First-principles data

GeSi3O8 (space group C2/m), -1.5% biaxial strain in the (100) plane
functional: rigid-ion Morse (force field)
E_strain: 7.488 meV per atom
average in-plane stress (tensile positive): -9.373 GPa

α-Zr2N2S, (11-20)-plane biaxial strain: +2.4%
functional: DFT (PBE)
electron effective mass: 0.43 m0

CdGeO2Br2 (space group Pmm2), at 6 GPa
functional: PBE+D3(BJ)
volume: 17.1 Å^3/atom

Ge3SiO8 (space group P2/m)
functional: DFT (PBE)
remark: doubtful: it includes the strain energy of another functional's geometry
enthalpy of formation: -1.73 eV per atom